Calculated properties

Compound & Symmetry & Theory & TDDFT reflectance at 58.4 nm [%] & TDDFT reflectance at 30.4 nm [%] & TDDFT absorption depth at 58.4 nm [nm] & TDDFT absorption depth at 30.4 nm [nm] \\
\hline
Mg(SCN)2 & C2/m & r²SCAN & 5.37 & 0.25 & 16.7 & 49.7 \\
LiTh$_2$S$_3$ & P-3m1 & DFT-LDA & 5 & 0.93 & 13.2 & 30.2 \\
Ti$_3$Mo$_3$B$_4$ & Amm2 & r²SCAN & 34.4 & 2.09 & 7.5 & 8.2 \\
Heusler Ru$_2$MnGa & - & DFT-LDA & 17.7 & 0.60 & 6.7 & 22.0 \\
FeCoB$_3$ & Cmcm & r²SCAN & 36.4 & 1.2 & 6.0 & 21.7 \\
Bi$_3$FeO$_7$ & P2$_1$ & r²SCAN & 8.2 & 0.67 & 10.9 & 15.1 \\